Computed values

Q: What does r²SCAN give for an O atom (bonded to 1 In and 2 Ga; 2.75 Å from the defect) at an O vacancy holding one H (charge -1; as H on metal; the missing O was bonded to 2 In and 1 Ga; nearest metals In at 1.9 Å, Ga at 1.9 Å, In at 2.1 Å, Zn at 3.9 Å and Zn at 3.9 Å) in amorphous InGaZnO4 of low density (5.53 g/cm³) (remark: not checked against measurements; a learned potential made the glass; metals trap two of the electrons, and in HSE06 such forms are almost never as stable as charge +1; without the cell's charged background, about 0.2 eV higher per unit of positive charge; with the core hole its sign may differ)?
A: The initial-state O 1s binding-energy shift (relative to its element's mean in the defect-free film) is -0.11 eV and the initial-state O 1s binding-energy shift (relative to the same atom without the defect) is -0.24 eV.